Q: What does an independent-particle absorption spectrum (r2SCAN, shifted to HSE06's gap) give for ilmenite-type CdSnO3 (gap: HSE06, wavelength: 589, thickness: 500)?
A: The calculated optical absorption edge minus bandgap is 0.47 eV, the refractive index at a wavelength of 589 nm is 2.04 and the birefringence at 589 nm is 0.024.

Task: estimate the rev-vdW-DF2 result for rhombohedral AlS in R3m.
Answer: interlayer sliding barrier 1.14 meV/Å^2 and interlayer slip barrier (harder-to-shear interface if there are two) 1.14 meV/Å^2

Task: estimate the r2SCAN result for tetragonal Zr2NiSi4Te2 in I4/mmm.
Answer: V/N 19.9 Å³/atom

Q: What does r2SCAN give for tetragonal ZnAlCrO4 in P4_122?
A: The V/N is 9.8 Å³/atom.

Q: What does r2SCAN give for the (10-12) face of trigonal Ti2BN in P-3m1?
A: The workfunction is 3.68 eV.

Task: estimate the r2SCAN+rVV10 result for monoclinic Ba5La3Sb6 in P2_1.
Answer: calculated electronic band gap 0.00 eV

Q: What does r2SCAN give for tetragonal ZnIn2GeN4 in I-4?
A: The E_f is -0.18 eV atom⁻¹.

Q: What does r2SCAN give for cubic Co16Ni13 in I-43m?
A: The modulus of rigidity is 62 GPa and the elastic modulus is 171 GPa.

Task: estimate the r2SCAN result for trigonal YCu3P2 in P-3m1.
Answer: incompressibility 122 GPa

Q: What does r2SCAN+rVV10 give for rhombohedral PbInTe2 in R-3m?
A: The modulus of rigidity is 17 GPa and the elastic modulus is 46 GPa.

Q: What does r2SCAN give for MnTi2N3 in I4/mmm?
A: The V/N is 9.4 Å³/atom.

Task: estimate the HSE06 result for monoclinic BiAsSe3 in C2/m.
Answer: calculated electronic band gap 1.08 eV

Task: estimate the r2SCAN+rVV10 result for the (10-10) face of trigonal S in P3_221.
Answer: specific surface energy 0.16 J m⁻²

Q: What does r2SCAN+U give for monoclinic Fe2O(PO4) in C2/c?
A: The E_f is -2.08 eV atom⁻¹.

Q: What does r2SCAN give for rhombohedral NaLaO2 in R-3m?
A: The incompressibility is 95 GPa.

Q: What does HSEsol give for monoclinic Cs4CuInGe2S8 in C2?
A: The net magnetization is 0.00 μB/atom.